Compound; System; Functional; Remark; ν̃_harm [cm⁻¹]; Harmonic wavenumber after deuteration (H → D) [cm⁻¹]
low-cristobalite SiO2(101) (single-silanol coverage: 4.9 nm⁻²); "band of the Si-O stretch of O bonded to Hf and Si (mixed with the Hf-O stretch of O bonded to Hf and Si; one mode per cell) at the reacting site after the step O-SiMe3* + HfCl4 → O-HfCl3* + SiMe3Cl (earlier: SiMe3(NMe2) binds at O-H and loses NMe2 as HNMe2), simulation cell of 1.6 nm²"; r2SCAN+rVV10; "such values missed their lab check in r2SCAN+rVV10; the product may have lower forms"; 1031; 1033